Simulation summary

compound	space group	method	mixing enthalpy with respect to F-43m ScMnFe4 and F-43m ScMnCo4 [meV per atom]	ν_VRH	longitudinal acoustic velocity (polycrystalline average) [km s⁻¹]	transverse wave speed cT in a polycrystalline solid [km s⁻¹]	Debye temperature from elastic constants [K]
ScMnFeCo3	R3m	PBEsol	-8.892	0.308	5.729	3.017	432.8
orthorhombic intermetallic ScMnFe2Co2	Imm2, no. 44	PBEsol	-7.898	0.282	5.780	3.186	454.6